With scalar-relativistic ωB97M-V, we obtain for an isolated pair of neutral Li and Hg atoms (lowest electronic state found, relative to the separate atoms) (remark: not checked against measurements) a two-body interaction energy at 0.9 Å separation of 59.15 eV, a two-body interaction energy at 1 Å separation of 38.89 eV, a two-body interaction energy at 1.1 Å separation of 26.03 eV, a two-body interaction energy at 1.2 Å separation of 17.76 eV, a two-body interaction energy at 1.3 Å separation of 12.32 eV and a two-body interaction energy at 1.4 Å separation of 8.641 eV.
With r²SCAN+rVV10, we obtain for one Ir atom on free-standing monolayer h-BN with a four-atom hole (one N and its three neighbours) whose 6 rim atoms each carry one H (at the transition state for passing through) a distance from the sheet's mid-plane of 0.33 Å, a q_Bader(Ir) of -0.11 e, a Hirshfeld moment on Ir of 0.77 μ_B, a net spin moment of 1 μ_B, a closest Ir–N distance of 2.04 Å and a closest Ir–B distance of 2.22 Å.
With ωB97M-V//ωB97X-D3(BJ), we obtain for gaseous Ru(cyclo[C(CH2CH2)CHCHCHCHCH])(chd) (chd: 1,3-cyclohexadiene) a GS spin multiplicity of 2.
With PBE0-D3(BJ)//ωB97X-D3(BJ), we obtain for the gas-phase dissociative electron attachment e⁻ + TaO(NH2)3 → TaO(NH2)2⁻ + NH2 (remark: not checked against measurements) a thermodynamic threshold (T = 0 K) of 3.70 eV.
With transition-state theory on rev-vdW-DF2//r²SCAN+rVV10, we obtain for the reaction SiMe3(NMe2) → SiMe3* + NMe2* (with further changes of bonds; SiMe3(NMe2) = (dimethylamino)trimethylsilane) on OH-terminated monoclinic HfO2(-111) (2.3 terminal and 2.3 bridging OH nm⁻²) (at a gas pressure of 10 Pa, in a 1.31 nm² simulation cell) (remark: this method missed its lab check on sticking probabilities; a lower path may exist; other bonds change too; with estimated vibrations) a log10(r_net / s⁻¹) per site at 150 °C, competing reactions neglected of -7.4, a log10(r_net / s⁻¹) per site at 250 °C, competing reactions neglected of -6.6, a log10(r_net / s⁻¹) per site at 350 °C, competing reactions neglected of -6.0 and a log10(r_net / s⁻¹) per site at 450 °C, competing reactions neglected of -5.6.
With r²SCAN on r²SCAN+rVV10 geometries, we obtain for a Cl atom (in Cl2HSi; bonded to Si; accepting an H bond from O; one of 2 alike) of reacted SiHCl3 (split into Cl2HSi (on O) and Cl (on Ga)) on amorphous InGaZnO4 surface with OH at an areal density of 6.9 nm⁻² (0.86 nm⁻² coverage) (remark: one small patch, and a learned potential made the glass; the surface is metastable, as it has a lower form; other products may be lower) an atoms-in-molecules (AIM) charge on Cl in the ground state of -0.75 e, a Bader charge on Cl in the core-hole state, including the charge of the hole of 0.01 e and a gain in QTAIM electron population of the adsorbate due to the core hole (exaggerates the charge transfer) of 0.14.
Calculations on polar orthorhombic (Pca21) HfO2 with Si on 6.25% of the cation sites (clamped to the polar phase's (001) plane at -3% biaxial strain, in its own lowest orientation, one quasi-random Hf30Si2O64 cell) with PBEsol (remark: not checked against measurements) yield an energy relative to the polar orthorhombic Pca2_1 film of -21.3 meV per formula unit.
With rev-vdW-DF2 on r²SCAN+rVV10 geometries, we obtain for one In atom on free-standing pristine monolayer 1T-SnS2 (remark: the same calculation in r2SCAN+rVV10 missed its lab check; may not be converged) a relative energy of the permeation transition state (reference: isolated atom) of 0.83 eV.
With scalar-relativistic r²SCAN, we obtain for a neutral N atom interacting with a neutral Rb atom in vacuum (lowest electronic state identified) a highest occupied orbital eigenvalue εH at 1.6 Å of -4.22 eV, a highest occupied orbital eigenvalue εH at 1.8 Å of -3.64 eV, a highest occupied orbital eigenvalue εH at 2 Å of -3.04 eV and a highest occupied orbital eigenvalue εH at 2.2 Å of -2.61 eV.
With r²SCAN+rVV10//rev-vdW-DF2, we obtain for the reaction cyclo[C(CCH2)CCHCHCH]* → cyclo[CCCHCHCH]* + CH2C* on Ru/Si-terminated CsCl-type RuSi(110) (remark: not checked against measurements) an energy change of the surface reaction, each species adsorbed on its own of 1.02 eV.
With RPBE on rescaled rev-vdW-DF2 geometries, we obtain for Hf in place of one Cu atom in the top plane of the Cu(111) surface (remark: the same calculation in rev-vdW-DF2 missed its lab check on pure metals) an E_f(Hf_Cu) with respect to solid Hf and Cu of 0.39 eV and an energy change on moving the impurity to this site from an equivalent site 4.1 Å below the surface of 0.12 eV.
With RPBE//rev-vdW-DF2, we obtain for SiH3I surface species on a Mo3Si(110) slab with silicon termination (remark: the same calculation in rev-vdW-DF2 missed its lab check; some starts fell apart, so it may be short-lived) an adsorption energy (negative values indicate binding) of -0.94 eV and an E_f [SiH4(g)/HI(g)/H2(g) reference] of -1.56 eV.
Calculations on the gas-phase dissociative electron attachment e⁻ + InMe3(NHMe2) → InMe2(NHMe2) + CH3⁻ with r²SCAN-D4//ωB97X-D3(BJ) (remark: not checked against measurements) yield a thermodynamic threshold (T = 0 K) of 2.68 eV.
With r²SCAN, we obtain for interstitial Ru (Ru_i) diffusion in ZrB2 (P6/mmm) (remark: not checked against measurements) an activation energy for migration within the (001) plane of 2.42 eV, a migration energy for three-dimensional diffusion of 2.93 eV, an energy of the true interstitial relative to the lowest-energy configuration, in which it occupies a host site of 1.80 eV and a diffusion barrier between interstitial sites, excluding paths that rest on a host atom's site of 0.62 eV.
Calculations on the dissociative (e,2e) reaction of gas-phase ZrOBr leading to neutral ZrBr and the O⁺ ion with B2GP-PLYP-D3(BJ)//ωB97X-D3(BJ) (remark: not checked against measurements; a ground state's spin is unsure) yield a thermodynamic threshold (T = 0 K) of 21.70 eV.
With rev-vdW-DF2, we obtain for the band of the Si-N stretch of NH2 bonded to Si (mixed with the motion of the slab's own bonds; one mode per cell) at the reacting site before the step N-H* + SiMe3(NMe2) → N-SiMe3* + HNMe2 on (101)-oriented alpha-cristobalite SiO2 with 4.9 surface NH2 sites per nm² (A_cell = 1.6 nm²) (remark: such values missed their lab check in r2SCAN+rVV10; one of several forms of this termination) a harmonic frequency of 860 cm^-1.